At the r²SCAN+rVV10 level, a substrate-free ZrO2 film with a thickness of 8 cation layers, cut parallel to the (101) plane of the polar Pca21 crystal (polar axis c, with 2 × (O replaced by 2 F) on each face per 37 Å² cell) (remark: not checked against measurements; includes the effect of the field from its faces' net charge; it may have no barrier to the lower form; only metastable) shows an E − E_min (E_min: lowest energy found for this film) of 76 meV per cation.